First-principles data

Calculations on tetrapalladium sulfide [#114] with r2SCAN yield a resistivity at 300 K of a square wire 8 nm wide in r2SCAN, with any correction for spin-orbit coupling of 66.4 μΩ cm, a Drude lifetime of the electrons at 300 K of 11.4 fs, a phonon-limited resistivity at 77 K by Ziman's formula in r2SCAN, with any correction for spin-orbit coupling of 10.74 μΩ cm, a plasma energy in r2SCAN of 2.67 eV, a rise of the phonon-limited resistivity with temperature at 300 K in r2SCAN, with any correction for spin-orbit coupling of 0.357 % per K and a ratio of the highest to the lowest resistivity by direction in r2SCAN, with any correction for spin-orbit coupling of 2.07.